Simulation summary

Within PBEsol+DMFT, Ti substituting for Mn (site 2 of 4) in Mn4PAs3 [Pm] (1 in 16) is found to have a long-time d-shell moment in the paramagnet (maximum over sites) of 1.832 μ_B and a maximum short-time (τ = 0) d-shell moment of 2.515 μ_B.
Within PBEsol+DMFT, tetragonal CrIr6Pd [P4/mmm, tetragonal] is found to have a long-time d-shell moment in the paramagnet (maximum over sites) of 0.556 μ_B, a maximum short-time (τ = 0) d-shell moment of 2.115 μ_B and a quasiparticle mass enhancement 1/Z of 1.143.
Within PBEsol+DMFT, monoclinic Sc4MnCrCo6 [C2/m, monoclinic] is found to have a long-time d-shell moment in the paramagnet (maximum over sites) of 3.464 μ_B and a maximum short-time (τ = 0) d-shell moment of 3.637 μ_B.
tetragonal Mn3Ir2Pt10Ga [P4mm, tetragonal] (dopant pair: middle) was studied in PBEsol+DMFT, where its long-time d-shell moment in the paramagnet (maximum over sites) equals 3.940 μ_B and its maximum short-time (τ = 0) d-shell moment equals 4.049 μ_B.
Within PBEsol+DMFT, the (100) stannite Cu2FeSnS4 surface (10.8 Å thick film) (remark: not the ground state) is found to have a long-time d-shell moment in the paramagnet (maximum over sites) of 2.987 μ_B and a maximum short-time (τ = 0) d-shell moment of 3.118 μ_B.
A N dopant on an O site (N(O)) (next to 1 V) in tetragonal TaV3O10 [P-4m2, tetragonal] (10% N-doped) was studied in PBEsol+DMFT, where its long-time d-shell moment in the paramagnet (maximum over sites) equals 0.282 μ_B and its maximum short-time (τ = 0) d-shell moment equals 1.523 μ_B.
Within PBEsol+DMFT, tetragonal Cu4Pd2Co8NiPt [I4/mmm, tetragonal] is found to have a long-time d-shell moment in the paramagnet (maximum over sites) of 1.353 μ_B, a maximum short-time (τ = 0) d-shell moment of 1.782 μ_B and a quasiparticle mass enhancement 1/Z of 3.759.
The (10-10) surface of RhNi2Te6 [P-31m] (5.8 Å film) was studied in PBEsol+DMFT, where its long-time d-shell moment in the paramagnet (maximum over sites) equals 0.133 μ_B, its maximum short-time (τ = 0) d-shell moment equals 1.149 μ_B and its quasiparticle mass enhancement 1/Z equals 1.196.
Within PBEsol+DMFT, tetragonal Fe3RhCo2 [P4/mmm, tetragonal] is found to have a long-time d-shell moment in the paramagnet (maximum over sites) of 2.475 μ_B and a maximum short-time (τ = 0) d-shell moment of 2.731 μ_B.
Mn substituting for Co in Fe2Co [I4/mmm] (1 in 9) was studied in PBEsol+DMFT, where its long-time d-shell moment in the paramagnet (maximum over sites) equals 2.620 μ_B and its maximum short-time (τ = 0) d-shell moment equals 3.089 μ_B.
A 2D form of VTe4 was studied in PBEsol+DMFT, where its long-time d-shell moment in the paramagnet (maximum over sites) equals 1.637 μ_B and its maximum short-time (τ = 0) d-shell moment equals 2.309 μ_B.
monoclinic V2MoTe6 [C2/m, monoclinic] was studied in PBEsol+DMFT, where its long-time d-shell moment in the paramagnet (maximum over sites) equals 0.298 μ_B, its maximum short-time (τ = 0) d-shell moment equals 1.933 μ_B and its quasiparticle mass enhancement 1/Z equals 1.238.
Within PBEsol+DMFT, the (110) cubic Mn2FeGe surface [F-43m, cubic] (6.0 Å thick film) is found to have a long-time d-shell moment in the paramagnet (maximum over sites) of 3.172 μ_B and a maximum short-time (τ = 0) d-shell moment of 3.401 μ_B.
cubic RuCu3Al8 [Pm-3m, cubic] was studied in PBEsol+DMFT, where its long-time d-shell moment in the paramagnet (maximum over sites) equals 0.109 μ_B and its maximum short-time (τ = 0) d-shell moment equals 1.343 μ_B.
Within PBEsol+DMFT, a neutral vacant Cu site (Va(Cu)) (6-fold site) in cubic LaCu7O12 [Im-3, cubic] (simulation box of 40 atoms) is found to have a long-time d-shell moment in the paramagnet (maximum over sites) of 0.166 μ_B and a maximum short-time (τ = 0) d-shell moment of 0.988 μ_B.
An In dopant on an Ir site (In(Ir)) in cubic FeIr3 [Pm-3m, cubic] (substitution level 1/24) was studied in PBEsol+DMFT, where its long-time d-shell moment in the paramagnet (maximum over sites) equals 1.291 μ_B and its maximum short-time (τ = 0) d-shell moment equals 2.232 μ_B.
Ti3Pt [Pm-3n] was studied in PBEsol+DMFT, where its long-time d-shell moment in the paramagnet (maximum over sites) equals 0.198 μ_B, its maximum short-time (τ = 0) d-shell moment equals 1.642 μ_B and its quasiparticle mass enhancement 1/Z equals 1.204.
Within PBEsol+DMFT, the (110) tetragonal Co2Pd2Ni surface [I4mm, tetragonal] (3.7 Å thick film) is found to have a long-time d-shell moment in the paramagnet (maximum over sites) of 1.717 μ_B, a maximum short-time (τ = 0) d-shell moment of 1.931 μ_B and a quasiparticle mass enhancement 1/Z of 4.982.
Within PBEsol+DMFT, a Mn dopant on an Ag site (Mn(Ag)) in orthorhombic K2AgAs [Cmcm, orthorhombic] (12.5% Mn-doped) is found to have a long-time d-shell moment in the paramagnet (maximum over sites) of 4.284 μ_B and a maximum short-time (τ = 0) d-shell moment of 4.351 μ_B.
Neutral Fe on the Co site (Fe(Co)) (site 1 of 3) in tetragonal Fe13Co3 [P4/mmm, tetragonal] (simulation box of 32 atoms) was studied in PBEsol+DMFT, where its long-time d-shell moment in the paramagnet (maximum over sites) equals 1.918 μ_B and its maximum short-time (τ = 0) d-shell moment equals 2.404 μ_B.
Within PBEsol+DMFT, Rh4CoAl5 [P4/mmm] is found to have a long-time d-shell moment in the paramagnet (maximum over sites) of 0.284 μ_B, a maximum short-time (τ = 0) d-shell moment of 1.362 μ_B and a quasiparticle mass enhancement 1/Z of 1.352.
hexagonal Rh3Co [P63/mmc, hexagonal] was studied in PBEsol+DMFT, where its long-time d-shell moment in the paramagnet (maximum over sites) equals 1.088 μ_B and its maximum short-time (τ = 0) d-shell moment equals 1.774 μ_B.
Within PBEsol+DMFT, trigonal W2Mo5CrN8 [P3m1, trigonal] is found to have a long-time d-shell moment in the paramagnet (maximum over sites) of 0.729 μ_B and a maximum short-time (τ = 0) d-shell moment of 2.032 μ_B.
Within PBEsol+DMFT, a Ni dopant on an Ir site (Ni(Ir)) in tetragonal Ti5TaIr2 [P-4m2, tetragonal] (substitution level 1/8) is found to have a long-time d-shell moment in the paramagnet (maximum over sites) of 0.206 μ_B and a maximum short-time (τ = 0) d-shell moment of 1.633 μ_B.
Within PBEsol+DMFT, MoOI3Cl [Cm] is found to have a long-time d-shell moment in the paramagnet (maximum over sites) of 0.161 μ_B, a maximum short-time (τ = 0) d-shell moment of 1.740 μ_B and a quasiparticle mass enhancement 1/Z of 1.101.
CdCl2-type CoCl2 [R-3m] was studied in PBEsol+DMFT, where its long-time d-shell moment in the paramagnet (maximum over sites) equals 2.875 μ_B and its maximum short-time (τ = 0) d-shell moment equals 2.897 μ_B.
Within PBEsol+DMFT, tetragonal Ni3Ge [I4/mmm, tetragonal] is found to have a long-time d-shell moment in the paramagnet (maximum over sites) of 0.127 μ_B, a maximum short-time (τ = 0) d-shell moment of 0.993 μ_B and a quasiparticle mass enhancement 1/Z of 1.486.
the (110) tetragonal Ti3MnPd4 surface [P4/mmm, tetragonal] (4.4 Å thick film) was studied in PBEsol+DMFT, where its long-time d-shell moment in the paramagnet (maximum over sites) equals 1.134 μ_B, its maximum short-time (τ = 0) d-shell moment equals 2.341 μ_B and its quasiparticle mass enhancement 1/Z equals 1.500.
Within PBEsol+DMFT, a Mo dopant on a Fe site (Mo(Fe)) in CsCl-type FeSi (substitution level 1/16) is found to have a long-time d-shell moment in the paramagnet (maximum over sites) of 0.057 μ_B and a maximum short-time (τ = 0) d-shell moment of 1.598 μ_B.
Within PBEsol+DMFT, Hf2TaNbGe2 [Immm] is found to have a long-time d-shell moment in the paramagnet (maximum over sites) of 0.089 μ_B, a maximum short-time (τ = 0) d-shell moment of 1.688 μ_B and a quasiparticle mass enhancement 1/Z of 1.022.
Within PBEsol+DMFT, cubic MnCo4In [F-43m, cubic] is found to have a long-time d-shell moment in the paramagnet (maximum over sites) of 3.695 μ_B and a maximum short-time (τ = 0) d-shell moment of 3.822 μ_B.
the (110) cubic Fe3Ge surface [Fm-3m, cubic] (4.0 Å thick film) was studied in PBEsol+DMFT, where its long-time d-shell moment in the paramagnet (maximum over sites) equals 2.549 μ_B and its maximum short-time (τ = 0) d-shell moment equals 2.756 μ_B.